Compound & Space group & Case & Theory & Remark & Calculated energy gap [eV] \\
\hline
Ba2SeH2 & Fmmm & - & DFT-r2SCAN & - & 2.48 \\
La5Te & P4/mmm & with the lattice vectors of Y5Te & DFT-PBEsol & - & 0.00 \\
Bi2O2Te & I4/mmm & ε_biax = +1.6% in the (110) plane, all other strains zero & DFT-r2SCAN & doubtful: the gap is so narrow that the bands may be crossed or inverted & 0.03 \\
Zr3N2 & R-3m & -2.4% [1-100] uniaxial strain & HSEsol & - & 0.00 \\
SrCr2Sb2 & P-3m1 & - & DFT (LDA) & - & 0.00 \\
Tl2LiAgThO4 & Cm & - & DFT-HSE06 & - & 2.98 \\
Ti3MoCuNi & I4/mmm & (110)-plane biaxial strain: +2% & BEEF-vdW & - & 0.00 \\
Sn2PbSTe2 & Cm & - & DFT-HSE06 & - & 0.22 \\
CaRhNiSi2 & I-4m2 & +1.2% uniaxial strain along [110] & DFT-PBEsol & - & 0.00 \\
Ta2Pb & I4/mmm & - & DFT-HSE06 & - & 0.00 \\
ZnAlAsSe & R3m & -1.5% biaxial strain in the (0001) plane & GW (G0W0 from r2SCAN) & - & 2.72 \\
MoNb2Al9 & Fmmm & - & DFT-HSE06 & - & 0.00 \\
Ta4Cr & I4/m & - & DFT-HSE06 & - & 0.00 \\
Li2LuO6I & R-3 & at 8 GPa & HSEsol & - & 5.02 \\
Ba4P2IBr & P2/m & - & DD-r2SCANH & - & 2.49 \\
CaYPd4In2 & P-6m2 & - & TM & - & 0.00 \\